Computed values

r²SCAN+rVV10 predicts that the reaction BH2* → BH* + H* (decomposition of an adsorbed fragment; the group's H moves to a surface Ge atom that is three or more bonds from its site, and its B atom bonds to a surface Ge atom that is bonded to its site) at the two atoms of one dimer (Ge-BH2 and Ge-H) on (001)-(2×1) surface of Si with a Ge surface layer one atom thick, clean away from the reaction site (slab model with a 2.36 nm² lateral cell) (remark: the surface rearranged as it relaxed) has a H-Ge distance at the transition state (a bond that the reaction forms) of 1.71 Å, a B-Ge distance at the transition state (a bond that the reaction forms) of 2.04 Å, a B-H distance at the transition state (a bond that the reaction breaks) of 1.93 Å and a lower bound on the transition state's imaginary frequency of 879 cm-1.
r²SCAN+rVV10 gives the reaction H2(g) + Cl* → H* + HCl(g) (exchange with a surface group; the two bonds swap partners) at a surface Ge atom on Cl-passivated Ge(110) (slab model with a 1.36 nm² lateral cell) (remark: includes the strain of a crowded layer) a H-Ge distance at the transition state (a bond that the reaction forms) of 1.78 Å, a H-Cl distance at the transition state (a bond that the reaction forms) of 1.75 Å, a H-H distance at the transition state (a bond that the reaction breaks) of 0.89 Å, a Ge-Cl distance at the transition state (a bond that the reaction breaks) of 2.50 Å and a lower bound on the transition state's imaginary frequency of 761 cm-1.